Computed values

monoclinic F8 H2 K2 Pt1 (P2₁/c) by DFT-r2SCAN -> potassium 3p occupation number per atom 6.0, K 3p-band center vs. VBM (occupied states) -10.79 eV, platinum 5d occupation number per atom 7.4, Pt 5d-band center vs. VBM (occupied states) -3.23 eV, hydrogen 1s occupation number per atom 0.3, H 1s-band center vs. VBM (occupied states) -7.28 eV
tetragonal As1 Co1 La1 N1 (P4/nmm) by DFT-r2SCAN -> arsenic 4s occupation number per atom 1.4, EF-referenced center of mass of the occupied As 4s partial DOS -11.89 eV, arsenic 4p occupation number per atom 3.2, EF-referenced center of mass of the occupied As 4p partial DOS -4.85 eV, nitrogen 2p occupation number per atom 3.9, EF-referenced center of mass of the occupied N 2p partial DOS -3.61 eV
triclinic Zn-Ga-Al compound Zn₂Ga₅Al₄ (P1̄) by DFT-r2SCAN -> zinc 3d occupation number per atom 9.9, EF-referenced center of mass of the occupied Zn 3d partial DOS -7.92 eV, gallium 4s occupation number per atom 1.2, EF-referenced center of mass of the occupied Ga 4s partial DOS -5.59 eV, gallium 4p occupation number per atom 2.0, EF-referenced center of mass of the occupied Ga 4p partial DOS -4.57 eV
rhombohedral vanadium telluride (V₂Te₃) (R3̄c) by DFT-r2SCAN -> vanadium 3d occupation number per atom 3.9, EF-referenced center of mass of the occupied V 3d partial DOS -1.58 eV, tellurium 5s occupation number per atom 1.8, EF-referenced center of mass of the occupied Te 5s partial DOS -11.30 eV, tellurium 5p occupation number per atom 4.5, EF-referenced center of mass of the occupied Te 5p partial DOS -2.95 eV
monoclinic Ca-Mg-Pt-In compound Ca₂MgPt₂In₃ (Cm) by DFT-r2SCAN -> platinum 5d occupation number per atom 9.2, EF-referenced center of mass of the occupied Pt 5d partial DOS -3.29 eV, indium 5s occupation number per atom 1.3, EF-referenced center of mass of the occupied In 5s partial DOS -5.71 eV, indium 5p occupation number per atom 2.6, EF-referenced center of mass of the occupied In 5p partial DOS -2.72 eV
rhombohedral Ge1 Li3 Mg5 Sb3 (R3m) by DFT-r2SCAN -> antimony 5p occupation number per atom 5.0, Sb 5p-band center vs. VBM (occupied states) -2.16 eV
monoclinic cadmium manganese chloride (Cd₅Mn₃Cl₁₆) (Cm) by r2SCAN+U+rVV10 -> cadmium 4d occupation number per atom 10, Cd 4d-band center vs. VBM (occupied states) -7.19 eV, manganese 3d occupation number per atom 5.2, Mn 3d-band center vs. VBM (occupied states) -2.70 eV, chlorine 3p occupation number per atom 5.6, Cl 3p-band center vs. VBM (occupied states) -2.24 eV
monoclinic C1 Ca2 Ge2 Ir2 (C2/m) by DFT-r2SCAN -> carbon 2p occupation number per atom 3.3, EF-referenced center of mass of the occupied C 2p partial DOS -5.19 eV
tetragonal Sc-Hf-Cu-Zn compound ScHfCuZn (P4mm) by DFT-r2SCAN -> zinc 3d occupation number per atom 9.9, EF-referenced center of mass of the occupied Zn 3d partial DOS -7.31 eV
Na2PbNp3S8 (R3m) by r2SCAN+rVV10 -> lead 6s occupation number per atom 1.9, Pb 6s-band center vs. VBM (occupied states) -6.94 eV, lead 6p occupation number per atom 1.4, neptunium 6d occupation number per atom 2.2, neptunium 5f occupation number per atom 3.9, Np 5f-band center vs. VBM (occupied states) -0.88 eV
monoclinic Ca-Au-Sn compound Ca₂Au₈Sn (C2/m) by DFT-r2SCAN -> gold 5d occupation number per atom 9.8, EF-referenced center of mass of the occupied Au 5d partial DOS -4.45 eV, tin 5s occupation number per atom 1.7, EF-referenced center of mass of the occupied Sn 5s partial DOS -7.23 eV, tin 5p occupation number per atom 3.2, EF-referenced center of mass of the occupied Sn 5p partial DOS -2.94 eV
K2ZnPo2 (Ibam) by r2SCAN+rVV10 -> potassium 3p occupation number per atom 6.0, K 3p-band center vs. VBM (occupied states) -13.96 eV, zinc 3d occupation number per atom 10, Zn 3d-band center vs. VBM (occupied states) -6.62 eV, polonium 6p occupation number per atom 5.2, Po 6p-band center vs. VBM (occupied states) -1.23 eV